Simulation summary

PBE0@PBE predicts that the trigonal ordered InAs0.5P0.5(11-20) surface (space group P3m1, trigonal) (8.4 Å thick layer) has a computed direct gap Eg,dir of 2.488 eV.